Simulation summary

At the optB88-vdW level, a neutral zinc-site vacancy in rubidium silver zinc sulfide RbAgZnS<sub>2</sub> in Cmme (40-atom cell) (remark: doubtful: the moment doesn't fit the electron count, so bands are partly filled on this k-mesh) shows a net spin magnetization integrated over the cell of 0.829 Bohr magnetons and a largest local spin magnetic moment μ<sub>spin</sub> of 0.130 Bohr magnetons.

According to PET-OMAD-S (machine-learned potential), Pd<sub>3</sub>Au<sub>2</sub>In<sub>2</sub>Sn intermetallic in R3m has a volume per atom of 18.7 A^3/atom.

According to optB88-vdW, Y2Pt3NiGe4 in C222 has a density of states within about 0.4 eV of the Fermi energy of 0.577 states/eV per atom.

According to HSE06, the (100) surface of copper iron antimonide CuFeSb in P4/nmm (5.8 Å film) has a net magnetic moment μ of 1.07 μB/atom.